Computed values

When LaBiTe2F2 [P3m1] (1 + 1 superlattice) is calculated with rSCAN, the volume is 27.5 Å³ per atom. When the V-Mn-Sn-Pb compound V3Mn3SnPb [P3m1] (2 + 2 superlattice) is calculated with PET-OMat-S (machine-learned potential), the formation energy is 0.13 eV per atom. We ran MACE-MPA-0+D3(BJ) (machine-learned potential) on In4Sb3As [Cm] and found that its volume is 33.2 Å³ per atom. We ran DFT (PBEsol) on Ga2SbAs [P-4m2] (3 + 3 superlattice) and found that its bulk modulus is 56 GPa. When the lead magnesium selenide PbMgSe2 [P6_3mc] is calculated with DFT (PBEsol), the volume is 31.6 Å³ per atom. When GaSbAl2N2As2 [P3m1] (1 + 1 superlattice) is calculated with DFT (PBEsol), the volume is 18.6 Å³ per atom. When a sheet of molybdenum(IV) selenide (two layers, parallel, Se over Mo) is calculated with PBE+D2, the binding energy of the two layers is 0.358 J/m². We ran LDA (VWN) on a sheet of YInCl2 and found that its calculated band gap is 0.00 eV.